DFT results

Calculations on KYSiS4 [#4] with r2SCAN meta-GGA yield a net spin moment of 0.00 μ_B/atom.